DFT results

When a Cl atom (in Cl3Ti; bonded to Ti; one of 3 alike) of the adsorbed product of the step TiCl4 → TiCl3* + Cl* on bare InP(110) (coverage 0.68 per nm²) is calculated with PBEsol ΔSCF on r²SCAN+rVV10 geometries (remark: not checked against measurements; the product may have lower forms), the core-level Cl 2p3/2 binding-energy shift (relative to Cl bonded to Ti in gaseous TiCl4) is -1.67 eV.
When the O interstitial near the interfaces of a Hf0.5Zr0.5O2/SiO2/Si(001) gate stack (4.6 Å into the amorphous Hf0.5Zr0.5O2 from interface 3, the second interface of SiO2 with Hf0.5Zr0.5O2, bonded to 1 Hf + 2 Zr at charge -2, Fermi level at the VBM of Si, against O2 molecules) is calculated with r²SCAN (remark: one site in one model; not converged with the cell's size; not checked against measurements), the formation energy (charge -2) is -3.48 eV.
When the reaction N-GaEt2* + N2H4 → N-GaEt(NHNH2)* + C2H6 (co-reactant's ligand exchange; following N-H* + GaEt3 → N-GaEt2* + C2H6; the grafted Ga is bonded to one N and one NH2 of the surface) on β-Si3N4(0001) slab with 6.0 NH2 and 6.0 NH surface sites per nm² (calculated in a cell of 1.50 square nanometers) is calculated with transition-state theory on HSE06-D3(BJ)//r²SCAN+rVV10 with a ωB97M-V cluster correction (remark: r2SCAN+rVV10 missed its lab check on barriers), the log10 of the rate constant of crossing the barrier in s⁻¹ (from the adsorbed state, 100 °C) is -10.5, the log10 of the rate constant of crossing the barrier in s⁻¹ (from the adsorbed state, 200 °C) is -5.5, the log10 of the rate constant of crossing the barrier in s⁻¹ (from the adsorbed state, 300 °C) is -2.2 and the log10 of the rate constant of crossing the barrier in s⁻¹ (from the adsorbed state, 400 °C) is 0.1.
When an In atom (bonded to 6 O; 3.93 Å from the defect) at an O vacancy (charge +2; the missing O was bonded to 4 Zn; nearest metals Zn at 2.0 Å, Zn at 2.4 Å, Zn at 2.8 Å, Zn at 2.8 Å and Zn at 3.1 Å) in In-Zn-O in the amorphous phase (In:Zn at. ratio 1:2) is calculated with HSE06 on r²SCAN geometries (remark: such values missed their lab check, which had only other elements; a learned potential made the glass; includes a lasting rearrangement of the glass), the quadrupole coupling C_Q of ¹¹⁵In is -111 MHz.
We ran RPBE//rev-vdW-DF2 on the reaction CH3OH* → CH3O* + H* on Ir(111) precovered with 9.7 O per nm² (1.03 nm² cell) (remark: not checked against measurements; the layer rearranges into a higher form than its reference, and a lower one may exist; the search may have missed a lower arrangement of the layer) and found that its reaction energy (each species adsorbed separately) is 1.10 eV.
We ran ωB97M-V/C-PCM//B3LYP-D4 on the aqueous cleavage of the Si-O bond of SiF2-O in the ring SiF2O(SiH2O) (a cluster model of strained SiO2) by F⁻ (3 added explicit waters, c(etchant) = 1 mol/L, along the associative path) (remark: this method missed its lab check; the change with temperature is unreliable; rough, as its top isn't a saddle) and found that its log10 of the Eyring rate per bond in s⁻¹ (80 °C, 1 mol/L of etchant) is 5.8.
When the removal of one surface atom as Ag(g) on clean Ag(111) surface after uptake of 3.5 Br atoms/nm² (simulation cell with a 0.86 nm² cross-section parallel to the surface) is calculated with r²SCAN+rVV10 (remark: not checked against measurements; an upper bound), the removal energy (at the easiest site found, with any ligands taken from the surface) is 3.53 eV.
When Sb_i in amorphous W39Si23N38 (seeded in the largest open-volume sites and relaxed, site-averaged) is calculated with RPBE on r²SCAN geometries (remark: the same calculation in r2SCAN missed its lab check; a learned potential made the glass; the glass settled further at some sites; single hops understate the barrier to diffusion), the barrier of the easiest single hop is 1.92 eV and the solution energy at the easiest hop's saddle (against bulk Sb) is 3.36 eV.